Computed values

Y2MgNi3Ge4 (space group P-4m2)
functional: r²SCAN
electrons per atom (filled shells, Ge 4p): 3.2
band centre from the Fermi level (filled shells, Ge 4p): -3.29 eV

LaPdAs (space group P-6m2, #187)
functional: r²SCAN
electrons per atom (filled shells, La 5d): 1.9
band centre from the Fermi level (filled shells, La 5d): -2.94 eV
electrons per atom (filled shells, La 4f): 0.2
band centre from the Fermi level (filled shells, La 4f): -2.10 eV
electrons per atom (filled shells, Pd 4d): 9.3
band centre from the Fermi level (filled shells, Pd 4d): -3.52 eV

Yb2AmNbO6 (space group Pc)
functional: r²SCAN
electrons per atom (filled shells, Yb 5d): 1.0
band centre from the Fermi level (filled shells, Yb 5d): -5.69 eV
electrons per atom (filled shells, Yb 4f): 13.5
band centre from the Fermi level (filled shells, Yb 4f): -0.95 eV
electrons per atom (filled shells, Am 6d): 1.0
band centre from the Fermi level (filled shells, Am 6d): -5.58 eV

PbHfS<sub>3</sub> (space group Pnma, #62)
functional: r²SCAN
electrons per atom (filled shells, Pb 6s): 1.9
band centre from the valence band top (filled shells, Pb 6s): -6.69 eV
electrons per atom (filled shells, Pb 6p): 1.5
electrons per atom (filled shells, Hf 5d): 2.5
electrons per atom (filled shells, S 3p): 4.7
band centre from the valence band top (filled shells, S 3p): -2.24 eV

V<sub>2</sub>Cr<sub>13</sub> (space group P-1, #2)
functional: r²SCAN
electrons per atom (filled shells, V 3d): 3.9
band centre from the Fermi level (filled shells, V 3d): -1.37 eV
electrons per atom (filled shells, Cr 3d): 5.1
band centre from the Fermi level (filled shells, Cr 3d): -1.94 eV

Y<sub>2</sub>Au<sub>4</sub>AlSi<sub>3</sub> (space group P-4m2, #115)
functional: r²SCAN
electrons per atom (filled shells, Y 4d): 2.2
band centre from the Fermi level (filled shells, Y 4d): -2.85 eV
electrons per atom (filled shells, Au 5d): 9.5
band centre from the Fermi level (filled shells, Au 5d): -6.01 eV
electrons per atom (filled shells, Al 3p): 2.3
band centre from the Fermi level (filled shells, Al 3p): -4.28 eV

Ba<sub>2</sub>Ag<sub>3</sub>ZnBi<sub>4</sub> (space group P-4m2, #115)
functional: r2SCAN+rVV10
electrons per atom (filled shells, Ba 5p): 6.0
band centre from the Fermi level (filled shells, Ba 5p): -14.30 eV
electrons per atom (filled shells, Ag 4d): 9.9
band centre from the Fermi level (filled shells, Ag 4d): -5.08 eV
electrons per atom (filled shells, Zn 3d): 10
band centre from the Fermi level (filled shells, Zn 3d): -7.76 eV

La<sub>6</sub>CuSb<sub>2</sub> (space group P-62m, #189)
functional: r2SCAN+rVV10
electrons per atom (filled shells, La 5d): 2.3
band centre from the Fermi level (filled shells, La 5d): -1.53 eV
electrons per atom (filled shells, La 4f): 0.1
band centre from the Fermi level (filled shells, La 4f): -1.25 eV
electrons per atom (filled shells, Cu 3d): 9.6
band centre from the Fermi level (filled shells, Cu 3d): -3.22 eV

MoNiAs (space group Pnma, #62)
functional: r²SCAN
electrons per atom (filled shells, Mo 4d): 5.5
band centre from the Fermi level (filled shells, Mo 4d): -2.86 eV
electrons per atom (filled shells, Ni 3d): 8.9
band centre from the Fermi level (filled shells, Ni 3d): -2.61 eV
electrons per atom (filled shells, As 4s): 1.5
band centre from the Fermi level (filled shells, As 4s): -13.23 eV

SrAu4Zn2 (space group I4/mmm)
functional: r²SCAN
electrons per atom (filled shells, Au 5d): 9.8
band centre from the Fermi level (filled shells, Au 5d): -4.71 eV
electrons per atom (filled shells, Zn 3d): 10
band centre from the Fermi level (filled shells, Zn 3d): -7.62 eV

Sr8Al7 (space group P213)
functional: r²SCAN
electrons per atom (filled shells, Al 3p): 2.9
band centre from the Fermi level (filled shells, Al 3p): -1.64 eV

K<sub>2</sub>Ge(OH)<sub>6</sub> (space group R-3, #148)
functional: r²SCAN
electrons per atom (filled shells, K 3p): 6.0
band centre from the valence band top (filled shells, K 3p): -10.82 eV
electrons per atom (filled shells, Ge 4s): 0.6
band centre from the valence band top (filled shells, Ge 4s): -7.47 eV
electrons per atom (filled shells, Ge 4p): 1.0
band centre from the valence band top (filled shells, Ge 4p): -4.31 eV

ZnSc<sub>6</sub>S<sub>4</sub> (space group Cmcm, #63)
functional: r²SCAN
electrons per atom (filled shells, Zn 3d): 9.9
band centre from the Fermi level (filled shells, Zn 3d): -7.12 eV
electrons per atom (filled shells, Sc 3d): 2.0
band centre from the Fermi level (filled shells, Sc 3d): -2.64 eV
electrons per atom (filled shells, S 3p): 4.7
band centre from the Fermi level (filled shells, S 3p): -5.57 eV

Ti2Zn17 (space group R-3m)
functional: r²SCAN
electrons per atom (filled shells, Ti 3d): 3.3
band centre from the Fermi level (filled shells, Ti 3d): -1.25 eV
electrons per atom (filled shells, Zn 3d): 10
band centre from the Fermi level (filled shells, Zn 3d): -8.00 eV

ScAlCr<sub>2</sub>S<sub>6</sub> (space group R3, #146)
functional: r²SCAN
electrons per atom (filled shells, Sc 3d): 1.6
electrons per atom (filled shells, Al 3p): 1.7
electrons per atom (filled shells, Cr 3d): 4.7
band centre from the valence band top (filled shells, Cr 3d): -2.23 eV
electrons per atom (filled shells, S 3p): 4.7
band centre from the valence band top (filled shells, S 3p): -2.79 eV

Li<sub>2</sub>Lu<sub>3</sub>Ge<sub>3</sub> (space group Cmcm, #63)
functional: r²SCAN
electrons per atom (filled shells, Ge 4p): 3.3
band centre from the Fermi level (filled shells, Ge 4p): -2.45 eV

BaPdAuAl2 (space group P4/nmm)
functional: r²SCAN
electrons per atom (filled shells, Al 3p): 2.3
band centre from the Fermi level (filled shells, Al 3p): -2.75 eV

BaRhZn<sub>3</sub> (space group Pm-3m, #221)
functional: r²SCAN
electrons per atom (filled shells, Ba 5p): 6.0
band centre from the Fermi level (filled shells, Ba 5p): -14.13 eV
electrons per atom (filled shells, Rh 4d): 8.9
band centre from the Fermi level (filled shells, Rh 4d): -2.38 eV
electrons per atom (filled shells, Zn 3d): 10
band centre from the Fermi level (filled shells, Zn 3d): -7.03 eV

Ca<sub>2</sub>La<sub>4</sub>Ti<sub>5</sub>O<sub>18</sub> (space group R-3m, #166)
functional: r²SCAN
electrons per atom (filled shells, La 5d): 1.1
band centre from the valence band top (filled shells, La 5d): -2.75 eV
electrons per atom (filled shells, La 4f): 0.2
band centre from the valence band top (filled shells, La 4f): -1.73 eV
electrons per atom (filled shells, Ti 3d): 2.0
band centre from the valence band top (filled shells, Ti 3d): -3.31 eV

ZrIn5 (space group P4/mmm)
functional: r²SCAN
electrons per atom (filled shells, Zr 4d): 3.2
band centre from the Fermi level (filled shells, Zr 4d): -1.70 eV
electrons per atom (filled shells, In 5s): 1.2
band centre from the Fermi level (filled shells, In 5s): -4.93 eV
electrons per atom (filled shells, In 5p): 1.8
band centre from the Fermi level (filled shells, In 5p): -3.45 eV

C<sub>8</sub>H<sub>10</sub>N<sub>2</sub> (space group P2<sub>1</sub>/c, #14)
functional: r2SCAN+rVV10
electrons per atom (filled shells, C 2p): 2.9
band centre from the valence band top (filled shells, C 2p): -3.35 eV
electrons per atom (filled shells, H 1s): 0.7
band centre from the valence band top (filled shells, H 1s): -3.58 eV
electrons per atom (filled shells, N 2p): 3.5
band centre from the valence band top (filled shells, N 2p): -1.66 eV

CaMg<sub>3</sub>Pt<sub>2</sub> (space group C2/m, #12)
functional: r²SCAN
electrons per atom (filled shells, Pt 5d): 9.6
band centre from the Fermi level (filled shells, Pt 5d): -3.12 eV

La<sub>2</sub>PN<sub>4</sub> (space group Pnma, #62)
functional: r²SCAN
electrons per atom (filled shells, La 5d): 1.3
band centre from the Fermi level (filled shells, La 5d): -2.58 eV
electrons per atom (filled shells, La 4f): 0.2
band centre from the Fermi level (filled shells, La 4f): -1.57 eV
electrons per atom (filled shells, P 3p): 1.1
band centre from the Fermi level (filled shells, P 3p): -4.46 eV

Ge<sub>11</sub>Si<sub>18</sub>P<sub>3</sub> (space group P1, #1)
functional: r²SCAN
electrons per atom (filled shells, Ge 4s): 1.3
band centre from the Fermi level (filled shells, Ge 4s): -10.26 eV
electrons per atom (filled shells, Ge 4p): 2.7
band centre from the Fermi level (filled shells, Ge 4p): -4.74 eV
electrons per atom (filled shells, Si 3p): 2.7
band centre from the Fermi level (filled shells, Si 3p): -4.93 eV